Relaxed structures from a DFT study of Ar at the Σ11 (332)[1-10] symmetric tilt grain boundary in bcc Mo

They can include metastable forms and reference structures, such as a clean host or a free molecule. Learned potentials proposed many of the starting structures, and made any amorphous part.

A periodic cell (ArMo151), relaxed in r2SCAN with the first 24 atoms held:
152
Lattice="8.9117 5.225 0 -8.9117 5.225 0 0 0 25.9668" pbc="T T T"
Mo 0 1.098 0.653
Mo -4.456 6.323 0.653
Mo 0 6.323 0.653
Mo 4.456 6.323 0.653
Mo -6.684 4.911 0.96
Mo -2.228 4.911 0.96
Mo 2.228 4.911 0.96
Mo 6.684 4.911 0.96
Mo -4.456 3.46 1.868
Mo 0 3.46 1.868
Mo 4.456 3.46 1.868
Mo 0 8.685 1.868
Mo 0 0.848 24.099
Mo -4.456 6.073 24.099
Mo 0 6.073 24.099
Mo 4.456 6.073 24.099
Mo -2.228 2.299 25.007
Mo 2.228 2.299 25.007
Mo -2.228 7.524 25.007
Mo 2.228 7.524 25.007
Mo -4.456 3.711 25.314
Mo 0 3.711 25.314
Mo 4.456 3.711 25.314
Mo 0 8.936 25.314
Mo -2.229 2.019 2.45
Mo 2.228 2.026 2.447
Mo 2.229 7.251 2.449
Mo -2.229 7.253 2.45
Mo 0.002 0.583 3.148
Mo -4.459 5.808 3.142
Mo 0.003 5.809 3.143
Mo 4.454 5.807 3.147
Mo -6.683 4.395 3.773
Mo -2.226 4.403 3.78
Mo 2.227 4.395 3.774
Mo 6.685 4.394 3.797
Mo -4.448 2.968 4.487
Mo -0.007 2.968 4.484
Mo 4.456 2.963 4.481
Mo 0.001 8.188 4.481
Mo -2.227 1.541 5.126
Mo 2.23 1.537 5.139
Mo -2.227 6.766 5.132
Mo 2.233 6.762 5.139
Mo 0.002 0.111 5.806
Mo -4.466 5.337 5.805
Mo 0.015 5.338 5.807
Mo 4.46 5.334 5.806
Mo -2.225 3.924 6.492
Mo 2.223 3.894 6.469
Mo -2.225 9.135 6.487
Mo 2.237 9.118 6.47
Mo -0.007 2.491 7.144
Mo -0.013 7.718 7.145
Mo 4.472 7.716 7.145
Mo -4.436 7.716 7.15
Mo -2.226 6.238 7.819
Mo -6.705 6.259 7.821
Mo 2.257 6.257 7.821
Mo 6.688 6.276 7.811
Mo -4.462 4.852 8.473
Mo 0.014 4.854 8.474
Mo 4.412 4.877 8.471
Mo 0.057 10.104 8.471
Mo -2.222 3.41 9.19
Mo 2.212 3.399 9.166
Mo 2.255 8.623 9.165
Mo 0.003 2.015 9.814
Mo -4.528 7.203 9.774
Mo 0.08 7.201 9.77
Mo 4.465 7.238 9.815
Ar -2.215 8.591 9.865
Mo -2.224 5.68 10.546
Mo -6.663 5.786 10.543
Mo 2.218 5.786 10.544
Mo 6.688 5.862 10.56
Mo -4.457 4.326 11.096
Mo 0.013 4.328 11.095
Mo 4.367 4.391 11.1
Mo 0.099 9.614 11.098
Mo -2.222 2.916 12.028
Mo 2.22 2.918 12.036
Mo 2.242 8.142 12.034
Mo 0.007 1.507 12.344
Mo -4.426 6.727 12.292
Mo -0.03 6.73 12.292
Mo 4.455 6.732 12.346
Mo -2.23 8.04 12.864
Mo -4.458 4.155 13.635
Mo 0 4.156 13.634
Mo 4.478 4.159 13.634
Mo -0.028 9.384 13.631
Mo -6.691 5.562 13.971
Mo -2.228 5.561 14.048
Mo 2.234 5.563 13.964
Mo 6.683 5.665 14.018
Mo -4.486 7.008 14.843
Mo 0.028 7.008 14.842
Mo 0.012 1.801 14.856
Mo 4.442 7.026 14.858
Mo 2.236 3.215 15.443
Mo 2.218 8.44 15.444
Mo -2.229 3.215 15.451
Mo -2.228 8.424 15.48
Mo -4.461 4.657 16.145
Mo 0.006 4.656 16.143
Mo 0.004 9.881 16.15
Mo 4.452 4.658 16.15
Mo -6.686 6.064 16.788
Mo -2.228 6.058 16.788
Mo 2.227 6.064 16.788
Mo 6.682 6.065 16.793
Mo 0.003 2.269 17.484
Mo -4.455 7.496 17.49
Mo -0.001 7.495 17.489
Mo 4.453 7.495 17.486
Mo -2.229 3.689 18.141
Mo 2.228 3.693 18.137
Mo 2.226 8.917 18.137
Mo -2.229 8.917 18.151
Mo -4.454 5.117 18.813
Mo -0.002 5.117 18.813
Mo 4.455 5.12 18.819
Mo 0.001 10.345 18.819
Mo -2.228 1.324 19.486
Mo 2.226 1.318 19.485
Mo -2.228 6.542 19.492
Mo 2.228 6.543 19.486
Mo -4.458 2.743 20.157
Mo 0 2.743 20.156
Mo 4.45 2.74 20.155
Mo 0.004 7.965 20.156
Mo -6.683 4.168 20.833
Mo -2.228 4.172 20.836
Mo 2.228 4.169 20.833
Mo 6.684 4.168 20.832
Mo -0.002 0.364 21.48
Mo -4.458 5.591 21.48
Mo -0.001 5.59 21.481
Mo 4.454 5.59 21.48
Mo -2.228 1.795 22.187
Mo 2.227 1.794 22.187
Mo -2.228 7.023 22.187
Mo 2.228 7.02 22.189
Mo -4.457 3.203 22.823
Mo 0 3.202 22.822
Mo 4.455 3.203 22.822
Mo -0.002 8.427 22.823
Mo -6.686 4.647 23.518
Mo -2.229 4.647 23.517
Mo 2.227 4.646 23.518
Mo 6.682 4.648 23.521

A periodic cell (ArMo151), relaxed in r2SCAN with the first 24 atoms held:
152
Lattice="8.9117 5.225 0 -8.9117 5.225 0 0 0 25.9668" pbc="T T T"
Mo 0 1.098 0.653
Mo -4.456 6.323 0.653
Mo 0 6.323 0.653
Mo 4.456 6.323 0.653
Mo -6.684 4.911 0.96
Mo -2.228 4.911 0.96
Mo 2.228 4.911 0.96
Mo 6.684 4.911 0.96
Mo -4.456 3.46 1.868
Mo 0 3.46 1.868
Mo 4.456 3.46 1.868
Mo 0 8.685 1.868
Mo 0 0.848 24.099
Mo -4.456 6.073 24.099
Mo 0 6.073 24.099
Mo 4.456 6.073 24.099
Mo -2.228 2.299 25.007
Mo 2.228 2.299 25.007
Mo -2.228 7.524 25.007
Mo 2.228 7.524 25.007
Mo -4.456 3.711 25.314
Mo 0 3.711 25.314
Mo 4.456 3.711 25.314
Mo 0 8.936 25.314
Mo -2.23 2.007 2.445
Mo 2.228 7.231 2.445
Mo 2.232 2.008 2.455
Mo -2.234 7.233 2.454
Mo 4.455 5.783 3.15
Mo -0.002 0.56 3.151
Mo -4.457 5.785 3.154
Mo 0 5.785 3.151
Mo -6.686 4.364 3.782
Mo -2.226 4.364 3.782
Mo 2.225 4.364 3.783
Mo 6.687 4.364 3.783
Mo -4.458 2.935 4.489
Mo -0.002 2.924 4.486
Mo 4.454 2.923 4.505
Mo 0 8.149 4.485
Mo -2.231 1.499 5.141
Mo 2.222 1.49 5.137
Mo -2.222 6.714 5.135
Mo 2.232 6.724 5.142
Mo 0.001 0.053 5.82
Mo -4.455 5.282 5.825
Mo -0.001 5.278 5.819
Mo 4.455 5.292 5.793
Mo 2.225 3.847 6.479
Mo -2.215 3.85 6.486
Mo -2.225 9.073 6.479
Mo 2.214 9.076 6.487
Mo -4.454 7.651 7.108
Mo 0.001 2.398 7.153
Mo 0.001 7.622 7.151
Mo 4.457 7.662 7.158
Mo -6.677 6.186 7.85
Mo -2.233 6.183 7.844
Mo 2.221 6.217 7.83
Mo 6.689 6.217 7.83
Mo 4.457 4.823 8.42
Mo -4.455 4.754 8.483
Mo 0.028 4.752 8.485
Mo -0.024 9.979 8.484
Mo -2.213 3.317 9.199
Mo 2.203 3.38 9.169
Mo 2.213 8.538 9.199
Mo -2.201 8.606 9.162
Mo 0.005 1.865 9.793
Mo -0.008 7.089 9.792
Mo 4.454 7.093 9.771
Ar -4.431 7.231 10.034
Mo 2.269 5.653 10.641
Mo 6.648 5.656 10.637
Mo -6.766 5.493 10.704
Mo -2.142 5.491 10.7
Mo 4.455 4.213 10.945
Mo -4.454 4.095 11.016
Mo 0.034 4.179 11.021
Mo -0.036 9.404 11.02
Mo -0.005 1.481 12.305
Mo -4.46 6.566 12.316
Mo 0.019 6.707 12.304
Mo 4.46 6.717 12.312
Mo -2.212 2.875 12.61
Mo 2.228 8.102 12.611
Mo 2.212 2.841 12.663
Mo -2.198 8.064 12.663
Mo 4.464 4.279 13.473
Mo -4.448 4.286 13.572
Mo -0.003 4.295 13.557
Mo 0.022 9.521 13.555
Mo -6.675 5.713 14.12
Mo -2.22 5.713 14.117
Mo 2.238 5.708 14.099
Mo 6.69 5.708 14.097
Mo 0.001 1.918 14.813
Mo -4.449 7.145 14.816
Mo 0.015 7.144 14.812
Mo 4.464 7.135 14.807
Mo 2.244 3.32 15.433
Mo -2.229 8.545 15.432
Mo -2.223 3.314 15.455
Mo 2.238 8.54 15.455
Mo 0.009 4.743 16.148
Mo 4.464 4.743 16.131
Mo 0.005 9.968 16.148
Mo -4.448 4.744 16.154
Mo -6.681 6.156 16.797
Mo -2.219 6.156 16.795
Mo 2.235 6.152 16.792
Mo 6.689 6.152 16.791
Mo 0.007 2.352 17.479
Mo -4.45 7.58 17.48
Mo 0.005 7.577 17.479
Mo 4.462 7.573 17.481
Mo -2.223 3.764 18.143
Mo 2.236 3.764 18.138
Mo -2.226 8.989 18.138
Mo 2.232 8.989 18.143
Mo -4.451 5.186 18.818
Mo 0.005 5.185 18.817
Mo 4.46 5.187 18.811
Mo 0.003 10.41 18.817
Mo -2.225 1.379 19.489
Mo 2.229 1.379 19.491
Mo -2.224 6.604 19.491
Mo 2.231 6.603 19.49
Mo -4.454 2.792 20.152
Mo 0.003 2.792 20.153
Mo 4.458 2.793 20.154
Mo 0.002 8.017 20.153
Mo -6.682 4.215 20.835
Mo -2.226 4.214 20.835
Mo 2.231 4.215 20.832
Mo 6.684 4.215 20.832
Mo -0.001 0.4 21.484
Mo -4.455 5.625 21.482
Mo 0.001 5.625 21.484
Mo 4.456 5.625 21.483
Mo -2.227 1.826 22.186
Mo 2.228 1.826 22.186
Mo -2.226 7.051 22.185
Mo 2.229 7.051 22.186
Mo -4.455 3.223 22.823
Mo 0.001 3.224 22.822
Mo 4.456 3.223 22.821
Mo -0.001 8.449 22.822
Mo -6.685 4.663 23.516
Mo -2.228 4.663 23.516
Mo 2.227 4.662 23.518
Mo 6.683 4.663 23.519

A slab (ArMo151), relaxed in r2SCAN with the first 24 atoms held:
152
Lattice="8.9117 5.225 0 -8.9117 5.225 0 0 0 37.54" pbc="T T F"
Mo -0.002 0.821 16.909
Mo -4.458 6.046 16.909
Mo -0.002 6.046 16.909
Mo 4.454 6.046 16.909
Mo -2.23 2.281 17.808
Mo 2.226 2.281 17.808
Mo -2.23 7.506 17.808
Mo 2.226 7.506 17.808
Mo -4.458 3.699 18.123
Mo -0.002 3.699 18.123
Mo 4.454 3.699 18.123
Mo -0.002 8.924 18.123
Mo -0.002 1.111 19.419
Mo -4.458 6.336 19.419
Mo -0.002 6.336 19.419
Mo 4.454 6.336 19.419
Mo -6.686 4.928 19.713
Mo -2.23 4.928 19.713
Mo 2.226 4.928 19.713
Mo 6.682 4.928 19.713
Mo -4.458 3.476 20.641
Mo -0.002 3.476 20.641
Mo 4.454 3.476 20.641
Mo -0.002 8.701 20.641
Mo -4.458 4.199 6.487
Mo -0.002 4.199 6.487
Mo 4.454 4.199 6.487
Mo -0.002 9.424 6.487
Mo -6.687 5.54 7.046
Mo -2.231 5.54 7.046
Mo 2.225 5.54 7.046
Mo 6.681 5.54 7.046
Mo -0.002 1.807 7.62
Mo -4.458 7.032 7.62
Mo -0.002 7.032 7.62
Mo 4.454 7.032 7.62
Mo -2.228 3.155 8.18
Mo 2.228 3.154 8.18
Mo -2.228 8.379 8.18
Mo 2.228 8.379 8.18
Mo -4.457 4.621 8.91
Mo -0.001 4.621 8.91
Mo 4.455 4.622 8.91
Mo -0.001 9.846 8.91
Mo -6.685 6.01 9.569
Mo -2.229 6.01 9.569
Mo 2.227 6.01 9.569
Mo 6.682 6.01 9.569
Mo 0 2.244 10.251
Mo -4.456 7.469 10.251
Mo 0 7.469 10.251
Mo 4.456 7.469 10.252
Mo -2.231 3.654 10.927
Mo 2.225 3.654 10.927
Mo -2.231 8.879 10.927
Mo 2.225 8.879 10.927
Mo -4.457 5.084 11.63
Mo -0.001 5.084 11.63
Mo 4.455 5.084 11.63
Mo -0.001 10.309 11.63
Mo -6.686 6.516 12.287
Mo -2.23 6.516 12.287
Mo 2.226 6.516 12.287
Mo 6.681 6.516 12.287
Mo -4.459 2.72 12.956
Mo -0.003 2.72 12.956
Mo 4.453 2.719 12.955
Mo -0.003 7.944 12.956
Mo -6.686 4.139 13.64
Mo -2.23 4.139 13.64
Mo 2.226 4.138 13.64
Mo 6.682 4.138 13.64
Mo -0.003 0.335 14.276
Mo -4.459 5.561 14.275
Mo -0.003 5.56 14.276
Mo 4.453 5.56 14.276
Mo -2.23 1.766 14.979
Mo 2.226 1.766 14.979
Mo -2.23 6.991 14.979
Mo 2.226 6.99 14.979
Mo -4.459 3.174 15.62
Mo -0.003 3.173 15.62
Mo 4.453 3.174 15.62
Mo -0.003 8.398 15.62
Mo -6.687 4.621 16.31
Mo -2.231 4.621 16.31
Mo 2.225 4.621 16.31
Mo 6.681 4.621 16.31
Mo -2.231 2.045 21.227
Mo 2.225 2.044 21.228
Mo -2.231 7.269 21.226
Mo 2.225 7.27 21.228
Mo -0.001 0.6 21.923
Mo -4.46 5.822 21.921
Mo -0.005 5.825 21.923
Mo 4.452 5.825 21.921
Mo -6.687 4.416 22.56
Mo -2.23 4.417 22.56
Mo 2.223 4.415 22.56
Mo 6.683 4.415 22.561
Mo -4.459 2.985 23.267
Mo -0.004 2.985 23.261
Mo 4.453 2.988 23.255
Mo -0.004 8.211 23.261
Mo -2.233 1.564 23.896
Mo 2.236 1.568 23.905
Mo -2.24 6.792 23.905
Mo 2.227 6.79 23.897
Mo 0 0.147 24.585
Mo -4.46 5.371 24.585
Mo -0.005 5.371 24.586
Mo 4.452 5.355 24.58
Mo -6.688 3.939 25.249
Mo -2.229 3.94 25.249
Mo 2.225 3.939 25.248
Mo 6.679 3.939 25.249
Mo -0.003 2.505 25.903
Mo -4.457 7.73 25.948
Mo -0.002 7.731 25.902
Mo 4.455 7.734 25.913
Mo -6.674 6.305 26.624
Mo -2.242 6.306 26.624
Mo 2.231 6.306 26.61
Mo 6.676 6.306 26.607
Mo -4.457 4.89 27.285
Mo 0.005 4.89 27.284
Mo 4.454 4.873 27.295
Mo -0.006 10.114 27.285
Mo -2.218 3.441 27.966
Mo 2.217 3.434 27.976
Mo -2.219 8.66 27.976
Mo 2.215 8.663 27.964
Mo -0.002 2.035 28.617
Mo -0.002 7.259 28.618
Mo 4.456 7.284 28.633
Mo -4.456 7.243 28.737
Mo -6.641 5.838 29.325
Mo -2.273 5.835 29.326
Mo 2.235 5.816 29.348
Mo 6.674 5.818 29.345
Mo -4.46 4.436 29.868
Mo 4.455 4.448 29.874
Mo 0.017 4.458 29.907
Mo -0.022 9.684 29.907
Mo -2.219 2.97 30.479
Mo 2.184 2.999 30.459
Mo -2.191 8.226 30.459
Mo 2.214 8.195 30.477
Mo -0.026 1.609 31.031
Mo 0.016 6.835 31.03
Mo 4.453 6.824 31.04
Ar -4.517 6.699 33.82

A slab (ArMo151), relaxed in r2SCAN with the first 24 atoms held:
152
Lattice="8.9117 5.225 0 -8.9117 5.225 0 0 0 37.54" pbc="T T F"
Mo -0.002 0.821 16.909
Mo -4.458 6.046 16.909
Mo -0.002 6.046 16.909
Mo 4.454 6.046 16.909
Mo -2.23 2.281 17.808
Mo 2.226 2.281 17.808
Mo -2.23 7.506 17.808
Mo 2.226 7.506 17.808
Mo -4.458 3.699 18.123
Mo -0.002 3.699 18.123
Mo 4.454 3.699 18.123
Mo -0.002 8.924 18.123
Mo -0.002 1.111 19.419
Mo -4.458 6.336 19.419
Mo -0.002 6.336 19.419
Mo 4.454 6.336 19.419
Mo -6.686 4.928 19.713
Mo -2.23 4.928 19.713
Mo 2.226 4.928 19.713
Mo 6.682 4.928 19.713
Mo -4.458 3.476 20.641
Mo -0.002 3.476 20.641
Mo 4.454 3.476 20.641
Mo -0.002 8.701 20.641
Mo -4.458 4.199 6.487
Mo -0.002 4.199 6.487
Mo 4.454 4.199 6.487
Mo -0.002 9.424 6.487
Mo -6.687 5.54 7.046
Mo -2.231 5.54 7.046
Mo 2.225 5.54 7.046
Mo 6.681 5.54 7.046
Mo -0.002 1.807 7.62
Mo -4.458 7.032 7.62
Mo -0.002 7.032 7.62
Mo 4.454 7.032 7.62
Mo -2.228 3.155 8.18
Mo 2.228 3.154 8.18
Mo -2.228 8.38 8.18
Mo 2.228 8.38 8.18
Mo -4.457 4.622 8.91
Mo -0.001 4.622 8.91
Mo 4.455 4.622 8.91
Mo -0.001 9.847 8.91
Mo -6.685 6.01 9.569
Mo -2.229 6.01 9.569
Mo 2.227 6.01 9.569
Mo 6.682 6.01 9.569
Mo 0 2.244 10.251
Mo -4.456 7.469 10.251
Mo 0 7.469 10.251
Mo 4.456 7.469 10.252
Mo -2.231 3.654 10.927
Mo 2.225 3.654 10.927
Mo -2.231 8.879 10.927
Mo 2.225 8.879 10.927
Mo -4.457 5.084 11.63
Mo -0.001 5.084 11.63
Mo 4.455 5.084 11.63
Mo -0.001 10.309 11.63
Mo -6.686 6.516 12.287
Mo -2.23 6.516 12.287
Mo 2.226 6.516 12.287
Mo 6.681 6.516 12.287
Mo -4.459 2.72 12.956
Mo -0.003 2.72 12.956
Mo 4.453 2.719 12.956
Mo -0.003 7.944 12.956
Mo -6.686 4.139 13.64
Mo -2.23 4.139 13.64
Mo 2.226 4.138 13.64
Mo 6.682 4.139 13.64
Mo -0.003 0.335 14.276
Mo -4.459 5.561 14.275
Mo -0.003 5.56 14.276
Mo 4.453 5.56 14.276
Mo -2.23 1.766 14.979
Mo 2.226 1.766 14.979
Mo -2.23 6.991 14.979
Mo 2.226 6.99 14.979
Mo -4.459 3.174 15.62
Mo -0.003 3.173 15.62
Mo 4.453 3.174 15.62
Mo -0.003 8.398 15.62
Mo -6.687 4.621 16.31
Mo -2.231 4.621 16.31
Mo 2.225 4.621 16.31
Mo 6.681 4.621 16.31
Mo -2.231 2.045 21.227
Mo 2.225 2.044 21.228
Mo -2.231 7.269 21.226
Mo 2.225 7.27 21.228
Mo -0.001 0.6 21.923
Mo -4.46 5.822 21.921
Mo -0.005 5.825 21.923
Mo 4.452 5.825 21.921
Mo -6.687 4.416 22.56
Mo -2.23 4.417 22.56
Mo 2.223 4.415 22.56
Mo 6.683 4.415 22.561
Mo -4.459 2.985 23.267
Mo -0.004 2.985 23.261
Mo 4.453 2.988 23.255
Mo -0.004 8.211 23.261
Mo -2.233 1.564 23.896
Mo 2.236 1.568 23.905
Mo -2.24 6.792 23.905
Mo 2.227 6.79 23.897
Mo 0 0.147 24.585
Mo -4.46 5.371 24.585
Mo -0.005 5.371 24.586
Mo 4.452 5.355 24.58
Mo -6.689 3.939 25.249
Mo -2.229 3.94 25.249
Mo 2.225 3.939 25.247
Mo 6.679 3.939 25.249
Mo -0.003 2.505 25.903
Mo -4.457 7.73 25.948
Mo -0.002 7.731 25.902
Mo 4.455 7.734 25.913
Mo -6.674 6.305 26.624
Mo -2.242 6.306 26.624
Mo 2.231 6.306 26.61
Mo 6.676 6.306 26.607
Mo -4.457 4.89 27.285
Mo 0.005 4.89 27.284
Mo 4.454 4.873 27.294
Mo -0.006 10.114 27.284
Mo -2.218 3.441 27.966
Mo 2.217 3.434 27.976
Mo -2.219 8.66 27.976
Mo 2.215 8.663 27.963
Mo -0.002 2.035 28.616
Mo -0.002 7.26 28.617
Mo 4.456 7.285 28.633
Mo -4.456 7.243 28.737
Mo -6.641 5.838 29.325
Mo -2.273 5.835 29.325
Mo 2.235 5.817 29.348
Mo 6.674 5.818 29.345
Mo -4.459 4.436 29.868
Mo 4.455 4.448 29.874
Mo 0.017 4.458 29.907
Mo -0.022 9.684 29.907
Mo -2.219 2.97 30.479
Mo 2.184 3 30.458
Mo -2.191 8.226 30.459
Mo 2.214 8.195 30.477
Mo -0.026 1.61 31.031
Mo 0.016 6.835 31.03
Mo 4.453 6.824 31.04
Ar -4.248 6.622 33.753

A slab (ArMo151), relaxed in r2SCAN with the first 24 atoms held:
152
Lattice="8.9117 5.225 0 -8.9117 5.225 0 0 0 37.54" pbc="T T F"
Mo -0.002 0.821 16.909
Mo -4.458 6.046 16.909
Mo -0.002 6.046 16.909
Mo 4.454 6.046 16.909
Mo -2.23 2.281 17.808
Mo 2.226 2.281 17.808
Mo -2.23 7.506 17.808
Mo 2.226 7.506 17.808
Mo -4.458 3.699 18.123
Mo -0.002 3.699 18.123
Mo 4.454 3.699 18.123
Mo -0.002 8.924 18.123
Mo -0.002 1.111 19.419
Mo -4.458 6.336 19.419
Mo -0.002 6.336 19.419
Mo 4.454 6.336 19.419
Mo -6.686 4.928 19.713
Mo -2.23 4.928 19.713
Mo 2.226 4.928 19.713
Mo 6.682 4.928 19.713
Mo -4.458 3.476 20.641
Mo -0.002 3.476 20.641
Mo 4.454 3.476 20.641
Mo -0.002 8.701 20.641
Mo -4.458 4.199 6.487
Mo -0.002 4.199 6.487
Mo 4.454 4.199 6.487
Mo -0.002 9.424 6.487
Mo -6.687 5.54 7.046
Mo -2.231 5.54 7.046
Mo 2.225 5.54 7.046
Mo 6.681 5.54 7.046
Mo -0.002 1.807 7.62
Mo -4.458 7.032 7.62
Mo -0.002 7.032 7.62
Mo 4.454 7.032 7.62
Mo -2.228 3.155 8.18
Mo 2.228 3.154 8.18
Mo -2.228 8.38 8.18
Mo 2.228 8.38 8.18
Mo -4.457 4.622 8.91
Mo -0.001 4.622 8.91
Mo 4.455 4.622 8.91
Mo -0.001 9.846 8.91
Mo -6.685 6.01 9.569
Mo -2.229 6.01 9.569
Mo 2.227 6.01 9.569
Mo 6.682 6.01 9.569
Mo 0 2.244 10.251
Mo -4.456 7.469 10.251
Mo 0 7.469 10.251
Mo 4.456 7.469 10.252
Mo -2.231 3.654 10.927
Mo 2.225 3.654 10.927
Mo -2.231 8.879 10.927
Mo 2.225 8.879 10.927
Mo -4.457 5.084 11.63
Mo -0.001 5.084 11.63
Mo 4.455 5.084 11.63
Mo -0.001 10.309 11.63
Mo -6.686 6.516 12.287
Mo -2.23 6.516 12.287
Mo 2.226 6.516 12.287
Mo 6.681 6.516 12.287
Mo -4.459 2.72 12.956
Mo -0.003 2.72 12.956
Mo 4.453 2.719 12.956
Mo -0.003 7.944 12.956
Mo -6.686 4.139 13.64
Mo -2.23 4.139 13.64
Mo 2.226 4.138 13.64
Mo 6.682 4.139 13.64
Mo -0.003 0.335 14.276
Mo -4.459 5.561 14.275
Mo -0.003 5.56 14.276
Mo 4.453 5.56 14.276
Mo -2.23 1.766 14.979
Mo 2.226 1.766 14.979
Mo -2.23 6.991 14.979
Mo 2.226 6.99 14.979
Mo -4.459 3.174 15.62
Mo -0.003 3.173 15.62
Mo 4.453 3.174 15.62
Mo -0.003 8.398 15.62
Mo -6.687 4.621 16.31
Mo -2.231 4.621 16.31
Mo 2.225 4.621 16.31
Mo 6.681 4.621 16.31
Mo -2.231 2.045 21.227
Mo 2.225 2.044 21.228
Mo -2.231 7.269 21.226
Mo 2.225 7.271 21.228
Mo -0.001 0.6 21.923
Mo -4.46 5.822 21.921
Mo -0.005 5.825 21.923
Mo 4.452 5.825 21.921
Mo -6.687 4.416 22.56
Mo -2.23 4.417 22.56
Mo 2.223 4.415 22.56
Mo 6.683 4.415 22.561
Mo -4.459 2.985 23.267
Mo -0.004 2.985 23.261
Mo 4.453 2.988 23.255
Mo -0.004 8.211 23.261
Mo -2.233 1.564 23.896
Mo 2.236 1.568 23.905
Mo -2.24 6.792 23.905
Mo 2.227 6.79 23.897
Mo 0.001 0.147 24.585
Mo -4.46 5.371 24.585
Mo -0.005 5.371 24.586
Mo 4.452 5.355 24.58
Mo -6.688 3.939 25.249
Mo -2.229 3.94 25.249
Mo 2.225 3.938 25.248
Mo 6.679 3.939 25.249
Mo -0.003 2.506 25.903
Mo -4.457 7.73 25.948
Mo -0.002 7.731 25.901
Mo 4.455 7.734 25.912
Mo -6.674 6.306 26.625
Mo -2.242 6.306 26.624
Mo 2.231 6.306 26.61
Mo 6.676 6.306 26.607
Mo -4.457 4.891 27.285
Mo 0.005 4.89 27.284
Mo 4.453 4.873 27.295
Mo -0.006 10.114 27.284
Mo -2.218 3.441 27.965
Mo 2.217 3.434 27.977
Mo -2.219 8.661 27.975
Mo 2.215 8.663 27.963
Mo -0.003 2.035 28.617
Mo -0.002 7.259 28.617
Mo 4.456 7.285 28.632
Mo -4.455 7.243 28.737
Mo -6.642 5.838 29.325
Mo -2.273 5.835 29.326
Mo 2.235 5.816 29.349
Mo 6.675 5.818 29.344
Mo -4.46 4.437 29.867
Mo 4.457 4.448 29.873
Mo 0.018 4.458 29.908
Mo -0.022 9.683 29.906
Mo -2.219 2.971 30.478
Mo 2.181 2.998 30.461
Mo -2.19 8.228 30.457
Mo 2.214 8.195 30.477
Mo -0.032 1.607 31.031
Mo 0.015 6.836 31.029
Mo 4.454 6.824 31.039
Ar 3.254 2.221 33.9
